MACE-MPA-0 (machine-learned potential) run on rhombohedral lithium nitride LiN3 (space group R-3m, No. 166) finished: lowest optical phonon frequency at Γ (imaginary shown as negative) = 142.8 cm^-1
r²SCAN run on hexagonal YAlCO (space group P63mc, No. 186) finished: hole effective mass m_h* harmonically averaged over directions = 0.627 m0, median photon energy of the optical transitions = 5.938 eV